RbFeO6I (P312) (at 5 GPa) was studied in SCAN, where its net magnetic moment equals 0.22 μB per atom.
Ag2SnCl6 (R-3) was studied in rev-vdW-DF2 (remark: doubtful), where its hole mass (harmonic mean over directions) equals 2.020 m_e.